r2SCAN run on Mo6NbTi (Amm2) finished: density of states within about 0.4 eV of the Fermi energy = 0.616 states/eV per atom